Task: estimate the HSE06 (relaxed in HSE06) result for an interstitial H2 molecule in amorphous InGaZnO4 of low density (5.53 g/cm³) (mean over sites beside voids, Fermi level at the conduction band minimum, against H2 gas) (remark: a learned potential made the glass; not checked against measurements).
Answer: energy of formation at charge 0 with H2 remaining intact 0.05 eV

Task: estimate the r2SCAN-D4//ωB97X-D3(BJ) result for the gas-phase dissociation SiH2(tBu) → SiH(tBu) + H (remark: not checked against measurements).
Answer: bond dissociation energy at 0 K 3.08 eV

Q: What does DD-r2SCAN give for substitutional O (O_Ge) in diamond-cubic germanium (lowest-energy structure taken separately for each charge)?
A: The (-/2-) thermodynamic transition level above the valence band edge is 0.55 eV, the ∂(ε(-1/-2) − E_VBM)/∂P is 19 meV/GPa and the d(E_C − E_T)/dp, -1/-2 level is 30 meV/GPa.

Task: estimate the DFT (r2SCAN) result for Zn-doped polar orthorhombic Hf0.5Zr0.5O2 (Pca2₁) with Zn on 3.12% of cation sites and charge-compensating vacancies on 1.56% of O sites (σ = 0, single SQS configuration, Zr16Hf15ZnO63).
Answer: average low-frequency dielectric constant at constant strain 23.7, κ along the long axis a (static, fixed strain) 20.3, ε_22^S (static) 25.3 and low-frequency dielectric constant along [001], the polar axis, at constant strain 25.5

Task: estimate the rev-vdW-DF2 result for the reaction 1/2 [CoCl2]2(g) + 8 SiH2Cl2(g) → CoSi2(s) + 6 SiHCl3(g) + 5 H2(g) (remark: this method missed its lab check, putting depositions too far uphill).
Answer: electronic contribution to the reaction energy -4.30 eV, free energy change of the reaction at 200 °C, 1 bar of each gas -5.12 eV, free energy change of the reaction at 300 °C, 1 bar of each gas -5.25 eV and free energy change of the reaction at 400 °C, 1 bar of each gas -5.40 eV

Task: estimate the RPBE on r2SCAN+rVV10 geometries result for a parallel-plate capacitor of wurtzite-type Al0.67Sc0.33N(0001) with both Al(111) plates grounded (monodomain ferroelectric 10 cation layers thick, fcc Al strained to be commensurate with it, less abundant cation ordered into zigzag chains, sharp interfaces) (remark: not checked against measurements; an electrode reconstructed).
Answer: E_⊥ in the film (normal to the film plane, negative if opposing P) 0.6 MV/cm

Task: estimate the r2SCAN+rVV10 result for the etch step (*Si)2(*SiH)Si(NH2) + HF(g) + HF(g) → (*Si)2(*SiH)SiF + HF(g) + NH3(g) (HF replacing NH2, with a second HF as the proton's relay) on Si(100)-(2×1) surface with one NH2 and one H per dimer (all NH2 on the same side of the dimer row) (1.18 nm² surface cell) (remark: the saddle covers only a later part of the step; so low a frequency is only rough).
Answer: ν_imag(TS) (lower bound) 131 cm^-1

Task: estimate the r2SCAN on r2SCAN+rVV10 geometries result for a C atom (in C3H7Cl2Si; bonded to 3 H and C) of reacted Si(nPr)Cl3 (split into C3H7Cl2Si (on O and Zr) and Cl (on Zr)) on (-111)-oriented monoclinic ZrO2 after surface hydroxylation (4.5 × 10¹⁴ OH/cm² in bridging sites) (θ = 0.75 nm⁻²) (remark: other products may be lower).
Answer: Bader atomic charge q(C) in the electronic ground state 0.05 e, Bader charge on C in the core-hole state, including the charge of the hole -1.08 e and number of electrons gained by the adsorbate on core-hole formation from Bader analysis, which overestimates the charge transfer 0.12

Q: What does r2SCAN+rVV10//rev-vdW-DF2 give for the step in which adsorbed BH3 and adsorbed Br react to give adsorbed BH2 and adsorbed HBr on Mo(111) (remark: not checked against measurements)?
A: The reaction energy relative to isolated adsorbed species, without coadsorbate interactions is 2.47 eV.

Q: What does ωB97M-V//ωB97X-D3(BJ) give for the gas-phase dissociative ionization e⁻ + CF2=CFCH=CH2 → CH2CHCFCF⁺ (rearranged) + F + 2 e⁻ (parent molecule: 1,1,2-trifluoro-1,3-butadiene)?
A: The minimum energy thermochemically required for the reaction at 0 K is 12.35 eV.

Task: estimate the DFT (r2SCAN) result for a Si_Al substitutional defect at the Σ9 (221)[1-10] symmetric tilt GB in RuAl (CsCl type) (Al-site substitution at the site of greatest compression, GB area per solute 0.80 nm²) (remark: not checked against measurements).
Answer: energy change on moving the solute from a substitutional site in bulk RuAl to the segregation site -0.32 eV

Q: What does r2SCAN on r2SCAN+rVV10 geometries give for a C atom (in C9H24HfN3; bonded to 2 H, N and C; one of 3 alike) of the adsorbed product of the step Hf(NEtMe)4 → Hf(NEtMe)3* + NEtMe* on bare (100) face of TiN (θ = 0.86 nm⁻²) (remark: the product may have lower forms; the hole is probably overscreened in this small cell)?
A: The Bader charge on C in the core-hole state, including the charge of the hole is -0.75 e and the number of electrons gained by the adsorbate on core-hole formation from Bader analysis, which overestimates the charge transfer is 0.66.

Q: What does rev-vdW-DF2 give for the Al(C2H5)2 + ScI3 → Al(C2H5)2I + ScI2 reaction with all species adsorbed on Al/Sc-terminated Al3Sc(111) (remark: this method missed its lab check; a lower path, on which other bonds change too, may exist)?
A: The activation energy relative to the separately adsorbed reactants is 1.21 eV.

Task: estimate the RPBE result for Al substituting for Ni at the Σ7 (321)[-111] symmetric tilt grain boundary in CsCl-type NiAl (one antisite atom per 0.92 nm²) (remark: not checked against measurements).
Answer: E_seg(free surface) − E_seg(interface) per antisite atom in the Rice-Wang model, with E_seg negative if bound and the surface site the one left by cleavage -0.32 eV

Q: What does detailed balance with unit sticking on rev-vdW-DF2 give for SiCl2 adsorbed on Si-terminated MnP-type RhSi(011) (axes b < a < c) (remark: this method missed its lab check on binding energies)?
A: The log10 k_des (s⁻¹) at 200 °C is -10.9, the log10 k_des (s⁻¹) at 300 °C is -6.1 and the log10 k_des (s⁻¹) at 400 °C is -2.8.

Q: What does r2SCAN with HSE06 band edges give for As on the O site (As_O) in alpha-quartz silica (remark: the carriers may be the host's own; a charge may not be stable; this method missed its lab check)?
A: The highest stable charge q is 4 e.

Task: estimate the harmonic transition-state theory on r2SCAN+rVV10//rev-vdW-DF2 result for the decomposition of surface-bound CHCCHC to 2 surface-bound CHC fragments on the Ir(211) facet (remark: the same calculation in rev-vdW-DF2 missed its lab check on barriers).
Answer: base-10 logarithm of the forward reaction rate constant in s⁻¹ at 200 °C -1.0, base-10 logarithm of the forward reaction rate constant in s⁻¹ at 300 °C 1.6, base-10 logarithm of the forward reaction rate constant in s⁻¹ at 400 °C 3.4 and 300 °C reverse rate constant per site at unit coverages, log10(k/s⁻¹) -8.7

Q: What does ωB97M-V without VV10//ωB97X-D3(BJ) give for gaseous RuCpH(CO)2 (name: dicarbonyl(cyclopentadienyl)hydridoruthenium)?
A: The dipole moment is 3.22 D.

Q: What does r2SCAN+rVV10 give for a Pca2_1 HfO2 (011) slab in vacuum (8 cation layers) (polarization axis c, -3% applied biaxial strain, adsorbate-free) (remark: not checked against measurements; it may have no barrier to the lower form; only metastable; the k-mesh can miss a band edge)?
A: The ionization potential of the positively poled surface is 4.92 eV, the ionization potential of the negatively polarized surface is 6.45 eV, the electron affinity (EA) on the face with positive polarisation charge is 3.04 eV, the E_ea (negatively polarised face) is 4.56 eV and the calculated energy band gap (counting any surface states) is 1.9 eV.

Q: What does rev-vdW-DF2 give for the reaction CH3N* → CH3* + N* on Ru(10-11)?
A: The TS C···N distance (bond cleavage) is 2.04 Å, the ν‡ (magnitude of the imaginary frequency, fixed slab) is 576 cm^-1, the net QTAIM charge on the adsorbate in the transition state is -0.80 e and the E_ZPE(TS) − E_ZPE(IS) is -0.14 eV.

Q: What does DFT (PBEsol) give for Al on the In site (Al_In) in c-indium oxide (In position of site symmetry S6, defect charge +2) (remark: rough, as an atom is too loosely held to be harmonic)?
A: The spring constant for stretching between aluminum and the closest oxygen atom is 7.7 eV/Å², the bond-stretching force constant between aluminum and its 2nd closest oxygen atom is 6.8 eV/Å², the Al–O stretching force constant for the 3rd nearest O atom is 8.0 eV/Å², the Al–O stretching force constant for the 4th nearest O atom is 0.9 eV/Å², the Al–O stretching force constant for the 5th nearest O atom is 0.2 eV/Å² and the Al–O stretching force constant for the 6th nearest O atom is 0.7 eV/Å².

Task: estimate the binary-encounter-Bethe (BEB) theory on Hartree-Fock orbitals with an ωB97M-V threshold result for gaseous SnClBr (name: bromochlorotin) (remark: not checked against measurements).
Answer: total electron ionization cross section at 10 eV 0.0196 Å², total electron ionization cross section at 12 eV 0.592 Å², total electron ionization cross section at 15 eV 2.50 Å², total electron ionization cross section at 20 eV 5.50 Å², total electron ionization cross section at 30 eV 8.92 Å² and total electron ionization cross section at 50 eV 11.1 Å²

Q: What does DFT (r2SCAN) give for hydrogen interstitial (H_i) in amorphous In-Ga oxide with In:Ga = 2:1 (0 charge state, H–In bond length 2.12 Å, shortest H···O distance 1.87 Å) (remark: a learned potential made the glass)?
A: The net charge on H by Bader partitioning is -0.11 e.

Q: What does harmonic transition-state theory on rev-vdW-DF2 give for SiCl3I* dissociation to SiCl3* + I* on the NiSi(111) surface exposing both Ni and Si (remark: this method missed its lab check on barriers)?
A: The base-10 logarithm of the forward reaction rate constant in s⁻¹ at 200 °C is 8.0, the base-10 logarithm of the forward reaction rate constant in s⁻¹ at 300 °C is 8.8, the base-10 logarithm of the forward reaction rate constant in s⁻¹ at 400 °C is 9.4, the 300 °C reverse rate constant per site at unit coverages, log10(k/s⁻¹) is -5.5 and the log10 of the probability of reaction per surface impingement from the gas at 300 °C is -3.3.